- MnN (I4/mmm), +2% biaxial strain in the (001) plane: PBEsol+SOC net magnetization 0.0 μB/atom
- Rh₃Co₄Ni (Pm), +6.75% shear strain between [100] and [010]: BEEF-vdW density of states within about 0.2 eV of the Fermi energy 1.318 states/eV per atom, spin polarization near EF -27.48 %, maximum spin magnetic moment on a single atom 1.835 μB
- SiGe₃ (R3m): DFT (r2SCAN) theoretical bandgap 0.7 eV
- FeH₃ (Pm3̄m): DFT-PBEsol B0 230 GPa